DFT results

We ran ωB97M-V/SMD//B3LYP-D4 on the aqueous cleavage of the Sn-O bond of Sn(CH3)(OH)2-OSn(OH)2CH3 (a cluster model of a tin-oxo resist) by H2O2 (keeping its O-O bond) (3 further explicit waters, etchant at 1 mol/L, a path on which the metal first binds the new group) (remark: this method missed its lab check; the metal has fewer neighbors than in many solids, so may react far more easily than its film; the metal may hold too few waters; ωB97M-V's barriers on metals are below measured ones; forms with a further bridge, which can be much lower, were left out) and found that its overall free-energy barrier ΔG‡ (25 °C, largest climb from the reactants or any earlier minimum) is 13.6 kJ mol⁻¹ and its log10 of the reaction rate per bond in 1/s from the Eyring equation at 25 °C with 1 M etchant is 10.4. We ran HSE06 on r2SCAN geometries on an O atom (bonded to 2 Ga and 1 Zn; 3.87 Å from the defect) at an O vacancy with one H 2.6 Å away (charge -1; as H on metal; the missing O was bonded to 1 Ga and 3 Zn; the metals nearest to the vacant site are Ga at 1.5 Å, Zn at 1.7 Å, Zn at 1.8 Å, Zn at 3.0 Å and Ga at 3.3 Å) in non-crystalline In–Ga–Zn oxide with [In]:[Ga]:[Zn] = 1:3:2 (remark: such values missed their lab check; a learned potential made the glass; metals trap two of the electrons, and in HSE06 such forms are almost never as stable as charge +1) and found that its ¹⁷O quadrupole coupling constant (C_Q) is 3.91 MHz. When the reaction Si-F + H2S → Si-SH + HF of one molecule with one Si-F bond in F-doped silicon oxide (SiOF) with 7 at.% F (amorphous Si₃₆F₈O₆₈ model) (at one 1.58 Å bond picked for a low transition state and for a low product, with the attacked Si bonded to 1 F and 3 O, and the leaving F to 1 Si) is calculated with PBE0-D3(BJ) on r2SCAN+rVV10 geometries (remark: not checked against measurements; the glass is a bond-switching model), the initial-state energy (molecule next to the bond) referenced to the free gas and the bare glass is -0.42 eV. When Al on C's site in 4H-SiC in P63mc (on the quasi-cubic site of C, net spin 2 μB at charge +3 and 1 μB at charge +2) is calculated with HISS (remark: the spin is unsure; the same atoms are lower as another defect; such values missed their lab check), the free-to-bound emission linewidth at 0 K (electron capture in charge state +3) is 0.40 eV. When the reaction S-S + HCl → S-Cl + H-S of one molecule with one S-S bond in a-GeS₂ (chosen typical bond 2.06 Å, attacked S 1×S + 1×Ge, leaving S 1×S + 1×Ge at 100° to the bond) is calculated with r2SCAN+rVV10 (remark: a learned potential made the glass; the molecule splits at another bond first), the calculated Eg(Γ) of the product cell is 1.54 eV. When H-precovered (19.2 nm⁻²), Al-terminated θ-CuAl₂(001) with adsorbed HI (1.46 nm² of surface per periodic cell) is calculated with RPBE//rev-vdW-DF2 (remark: the same calculation in rev-vdW-DF2 missed its lab check on clean surfaces; the surface itself rearranges; an adsorbed state may be short-lived), the E_ads − E_ads(clean surface), positive if weaker is 0.10 eV. We ran r2SCAN with semicore states on an O atom (bonded to 2 In and 1 Ga at 1.80 to 2.11 Å) in a-InGaO (In:Ga = 2:1) (melt-quench model no. 6, without defects) (remark: such values missed their lab check; a learned potential made the glass) and found that its ¹⁷O quadrupole coupling constant (C_Q) is 5.67 MHz. We ran r2SCAN+rVV10 on r2SCAN geometries on amorphous SnO₂ with one added Co atom (mean over the most stable site of each cell) (remark: not checked against measurements; a learned potential made the glass) and found that its charge-state transition level (+3/+2) referenced to the VBM is 0.51 eV. We ran rev-vdW-DF2 on a 5-atom Nb cluster on bare Ge(100), with buckled dimers (p(2×2)) (lowest form found, unreacted with the surface) (remark: the same calculation in r2SCAN+rVV10 missed its lab check; an atom lies within the surface; rests on an intact structure that is metastable against reacting with the surface; the program warned about an electronic state) and found that its per-atom atomisation energy of the adsorbed cluster into gas-phase atoms, leaving the clean slab is 6.40 eV. We ran HSE06 on r2SCAN geometries on an O atom (of a hydroxyl; neighbours Ga at 1.94 Å (which has 6 O), In at 2.09 Å (4 O); H at 1.002 Å; 1.0 Å from the defect) at interstitial H (charge -1; as a hydroxyl; nearest metals Ga at 2.3 Å, In at 2.6 Å, In at 2.7 Å, Ga at 2.7 Å and Ga at 2.7 Å) in a-InGaO (In:Ga = 1:1) (remark: such values missed their lab check; a learned potential made the glass; metals trap two of the electrons, and in HSE06 such forms are almost never as stable as charge +1; includes a lasting rearrangement of the glass) and found that its ¹⁷O quadrupole coupling constant (C_Q) is 6.96 MHz and its EFG tensor asymmetry is 0.16. We ran PBEsol on HSE06 geometries on an O vacancy with added H (charge +3; 2.1 Å into the amorphous InGaZnO4 from the interface; nearest its centre are H at 0.0 Å, O at 1.0 Å and O at 2.2 Å) in a stack of amorphous Al2O3 on amorphous InGaZnO4 (remark: atoms' shifts narrowly missed their lab check; one small model of the interface; includes a wider rearrangement of the stack; an unsure alignment; atoms move off their sites; the passivant doesn't stay bonded at the defect) and found that its initial-state ΔBE(O 1s) due to the defect (single atom, higher ΔBE of 2 site types 3.4 Å from defect center) is 0.71 eV, its initial-state Ga 2p XPS shift produced by the defect at a single atomic site 3.5 Å from its center is 0.34 eV, its initial-state O 1s XPS shift produced by the defect at a single atomic site 3.5 Å from its center is 0.75 eV and its initial-state Al 2p XPS shift produced by the defect at a single atomic site 3.6 Å from its center is 1.12 eV. When Hᵢ in sphalerite ZnSe (charge -1, C2v symmetry, atom: the defect's H, with 2 Zn as neighbours) is calculated with r2SCAN meta-GGA (remark: the structure may be metastable in r2SCAN), the largest eigenvalue of the on-site force-constant matrix (all other atoms held fixed) is 6.60 eV/Å², the on-site force constant along the intermediate principal axis (all other atoms fixed) is 4.41 eV/Å², the on-site IFC (softest axis, other atoms fixed) is 2.07 eV/Å² and the H − D isotopic difference in harmonic zero-point vibrational energy (ZPVE) is 57 meV.